Computed values

According to r²SCAN, yttrium scandium platinum phosphide (Y2ScPt7P3) [I-4m2] has a 3p-projected electron count per P site in the occupied bands of 3.7 and an E_F-referenced center of mass of the occupied P 3p partial DOS of -5.52 eV. At the r²SCAN level, La5GeSi2 [I4/mcm] shows a density of states at the Fermi level of 0.64 per eV per atom. At the r²SCAN level, RuO(PO4) [C2/c] shows an electron mass 13° off the ab-plane normal of 1.2 m_0, a m_e* along b of 2.1 m_0 and an electron effective mass m_e* at 13° from a of 2.5 m_0. According to r²SCAN, Ti5Nb2Au intermetallic [I4/mmm] has a bulk modulus K of 135 GPa. According to r²SCAN, Na5ErMo4O16 [I41/a] has a 5d-projected electron count per Er site in the occupied bands of 1.1, a centroid of the occupied Er 5d PDOS (E_VBM = 0) of -2.85 eV, a 4d-projected electron count per Mo site in the occupied bands of 3.4, a centroid of the occupied Mo 4d PDOS (E_VBM = 0) of -3.61 eV, a 2p-projected electron count per O site in the occupied bands of 4.8 and a centroid of the occupied O 2p PDOS (E_VBM = 0) of -1.87 eV. According to r²SCAN, InBiSrBaO6 [P42/nnm] has an E(VB) − E(VB−1) of 0.00 eV. At the r²SCAN level, LiSrGaN2 [C2/m] shows an avg. Bader charge (Li) of 0.86 e, an avg. Bader charge (Sr) of 1.46 e, an avg. Bader charge (Ga) of 1.44 e and an avg. Bader charge (N) of -1.88 e. At the r²SCAN+rVV10 level, K2TlCuBr4 [Cmcm] shows an electric field gradient V_zz at K of 1.09 ×10²¹ V/m², a potassium electric field gradient (EFG) asymmetry parameter of 0.79, an absolute value of eQV_zz/h at the potassium nucleus of 1.59 MHz, a max. NQR freq. (K) of 0.872 MHz, an electric field gradient V_zz at Tl of -2.75 ×10²¹ V/m² and a thallium electric field gradient (EFG) asymmetry parameter of 0.79. According to r²SCAN, HfNbGaC [P-3m1] has an avg. Bader charge (Hf) of 1.64 e, an avg. Bader charge (Nb) of 1.30 e, an avg. Bader charge (Ga) of -0.87 e and an avg. Bader charge (C) of -2.06 e. According to HSE, C18H12N6O4Zn [C2] has a calculated E_gap of 4.39 eV. At the r²SCAN level, strontium palladium germanide (SrPdGe2) [R-3m] shows an absolute value of eQV_zz/h at the palladium nucleus of 71.5 MHz, a max. NQR freq. (Pd) of 21.5 MHz, an electric field gradient V_zz at Ge of -0.76 ×10²¹ V/m², a germanium electric field gradient (EFG) asymmetry parameter of 0.00, an absolute value of eQV_zz/h at the germanium nucleus of 3.60 MHz and a max. NQR freq. (Ge) of 0.599 MHz. According to r²SCAN+rVV10, PuRbGeS4 [P-1] has a shortest Ge–S bond length of 2.19 Å, a shortest Pu–S bond length of 2.83 Å and a shortest Rb–S bond length of 3.27 Å. According to r²SCAN+rVV10, C3H2AgN3O2 [P21/c] has a second-order elastic constant C44 of 3.9 GPa, a second-order elastic constant C55 of 4.2 GPa, a second-order elastic constant C66 of 11.9 GPa, a second-order elastic constant C15 of 12.1 GPa, a second-order elastic constant C25 of 2.6 GPa and a second-order elastic constant C35 of -1.5 GPa. At the r²SCAN level, HfIr6Al5 intermetallic [Immm] shows a 5d-projected electron count per Hf site in the occupied bands of 3.0, an E_F-referenced center of mass of the occupied Hf 5d partial DOS of -4.32 eV, a 5d-projected electron count per Ir site in the occupied bands of 8.1, an E_F-referenced center of mass of the occupied Ir 5d partial DOS of -3.67 eV, a 3p-projected electron count per Al site in the occupied bands of 2.2 and an E_F-referenced center of mass of the occupied Al 3p partial DOS of -5.09 eV. According to r²SCAN, Zn4O3S [I-42m] has an E(VB) − E(VB−1) of 0.00 eV. At the r²SCAN+rVV10 level, Na2Ag2CaCl6 [C2/m] shows a shortest Ca–Cl bond length of 2.71 Å, a shortest Ag–Cl bond length of 2.74 Å and a shortest Na–Cl bond length of 2.75 Å. According to r²SCAN, neodymium titanium germanide (NdTiGe) [P4/nmm] has an Im ε_inter at ħω = 3 eV of 11 and an Im ε_inter at ħω = 5 eV of 8.9. According to r²SCAN+rVV10, rubidium gold plutonium selenide (Rb2Au2PuSe4) [C2/m] has a DOS at E_F with SOC of 0.38 per eV per atom. At the r²SCAN level, AmCN2Cl [P21/m] shows a 2p-projected electron count per N site in the occupied bands of 3.8, a centroid of the occupied N 2p PDOS (E_VBM = 0) of -4.05 eV, a 3p-projected electron count per Cl site in the occupied bands of 5.4 and a centroid of the occupied Cl 3p PDOS (E_VBM = 0) of -3.23 eV. According to r²SCAN, Ti2RhAu6 intermetallic [C2/m] has a calculated E_gap of 0.00 eV. At the r²SCAN level, NbCoAu intermetallic [Cmcm] shows a ΔH_f of -0.07 eV/atom. According to r²SCAN+rVV10, strontium bromide (SrBr3) [Pmmn] has a Br–Br nearest-neighbor distance of 2.85 Å and a shortest Sr–Br bond length of 3.12 Å. At the r²SCAN level, Y2PtZn2 intermetallic [C2/m] shows an avg. Bader charge (Y) of 1.64 e, an avg. Bader charge (Pt) of -1.88 e and an avg. Bader charge (Zn) of -0.70 e. According to r²SCAN, Nb6VPt intermetallic [Pm-3] has a calculated E_gap of 0.00 eV.